First-principles data

Sc3Ga4 (space group Immm), (105) surface by PBEsol → surface energy per unit area 1.34 J/m^2
Pm-3m ZrIr3(100) on Pm-3m BaNbO3(100) by r2SCAN+rVV10 → work of separation (WoS) 3.76 J/m^2, minimum interfacial distance 2.13 Å, contact potential 2.66 eV
Ga3Cu on amorphous ZrO2 by r2SCAN with HSE06 band edges (remark: a learned potential made the glass; doubtful) → hole injection barrier 3.99 eV
2D heterostructure YOBr/MoSi<sub>2</sub>N<sub>4</sub> by r2SCAN+rVV10 with HSE06 band edges (remark: this method failed a lab check: barrier for holes) → VBM of MoSi<sub>2</sub>N<sub>4</sub> relative to YOBr 2.08 eV
body-centered tetragonal In (110) on orthorhombic Ag<sub>2</sub>BaSnS<sub>4</sub> (001) by r2SCAN+rVV10 (remark: this method failed a lab check: work of separation) → work of separation (WoS) 0.477 J/m^2
cubic GeTe (100) on tetragonal Cu<sub>2</sub>HgSiTe<sub>4</sub> (001) by r2SCAN+rVV10 → work of separation (WoS) 0.507 J/m^2, minimum interfacial distance 2.53 Å, interface dipole Δ -0.0544 eV
fcc Pb (111) on cubic SnF<sub>3</sub> (111) by r2SCAN+rVV10 (remark: this method failed a lab check: work of separation) → work of separation (WoS) 0.318 J/m^2
tetragonal CuAlSe<sub>2</sub> (101)/orthorhombic Rb<sub>2</sub>Se<sub>3</sub> (110) interface by r2SCAN+rVV10 with HSE06 band edges → VBM of CuAlSe<sub>2</sub> relative to Rb<sub>2</sub>Se<sub>3</sub> -0.426 eV, CBM of CuAlSe<sub>2</sub> relative to Rb<sub>2</sub>Se<sub>3</sub> 0.340 eV
Ti1 W7 (space group P4/mmm, No. 123) by r2SCAN → modulus of elasticity in shear 134 GPa, elastic modulus 348 GPa
anti-PbCl2-type Cs<sub>2</sub>S (001) on cubic NaCl (100) by r2SCAN+rVV10 → work of separation (WoS) 0.263 J/m^2, minimum interfacial distance 2.81 Å, interface dipole Δ -0.923 eV
cubic TlBr (100) on orthorhombic Si<sub>2</sub>N<sub>2</sub>O (110), coincidence cell 2 by r2SCAN+rVV10 → work of separation (WoS) 0.580 J/m^2, minimum interfacial distance 2.26 Å, interface dipole Δ -1.25 eV
amorphous Al0.9Tm0.1O1.5 on GaN by r2SCAN (remark: a learned potential made the glass) → gate insulator density ρ<sub>ins</sub> 3.65 g/cm³, ion-clamped dielectric constant of the insulator 2.75